First-principles data

hexagonal Pd6AuSb (space group P-6m2, #187) by r²SCAN (remark: metallic, and in good metals electrons carry most of the heat) -> bulk over shear modulus 4.80, longitudinal sound speed 4.17 km/s, transverse sound speed 1.68 km/s, mean sound speed 1.91 km/s, Debye temperature 226 K, minimum lattice thermal conductivity 0.66 W/(m K)
rhombohedral CaSc2Zn9 (space group R-3m, #166) by r²SCAN -> resistivity times mean free path along worst axis 16.2 ×10⁻¹⁶ Ω m²
tetragonal RbNaAl2Si2 (space group P4mm, #99) by r²SCAN -> electrons per atom (filled shells, Rb 4p) 6.0, band centre from the Fermi level (filled shells, Rb 4p) -12.57 eV, electrons per atom (filled shells, Al 3p) 2.0, band centre from the Fermi level (filled shells, Al 3p) -4.69 eV, electrons per atom (filled shells, Si 3p) 3.4, band centre from the Fermi level (filled shells, Si 3p) -2.39 eV
monoclinic K3Na2TcO6 (space group C2/m, #12) by r²SCAN -> mean Bader charge (K) 0.82 e, mean Bader charge (Na) 0.88 e, mean Bader charge (Tc) 2.72 e, mean Bader charge (O) -1.16 e
triclinic GdRuO4 (space group P-1, #2) by r²SCAN -> elastic constant (C24) -11.0 GPa, elastic constant (C25) -1.0 GPa, elastic constant (C26) 0.7 GPa, elastic constant (C34) -1.8 GPa, elastic constant (C35) -3.5 GPa, elastic constant (C36) -11.9 GPa
tetragonal Pr5Ir4Sn10 (space group P4/mbm, #127) by r²SCAN -> states at the Fermi level 0.42 per eV per atom
rhombohedral CsPt2S3 (space group R-3m, #166) by r²SCAN+rVV10 -> energy above hull 0.0 meV/atom, cohesive energy 4.53 eV/atom, density 6.80 g/cm³, formation energy with spin-orbit coupling -0.806 eV/atom
orthorhombic iron(III) borate (FeBO3) (space group Pnma, #62) by r²SCAN+U -> hole mass (along b) 0.98 m_e, hole mass (along c) 1.6 m_e, hole mass (along a) 2.5 m_e
Pd3Cu2In2 (space group C2/m) by r²SCAN -> permittivity at 633 nm (ε1) -8.3, permittivity at 633 nm (ε2) 9.2
SrFe2(SeO3)4 (space group P2/m) by r²SCAN+U -> bulk modulus 54 GPa
tetragonal Y2Nb2GeSi (space group P4mm, #99) by r²SCAN -> log moment slope with log volume -0.17, hydrostatic bulk modulus 106 GPa
parabrandtite (Ca2Mn(AsO4)2·2H2O) by HSE06 -> calculated least direct gap 4.25 eV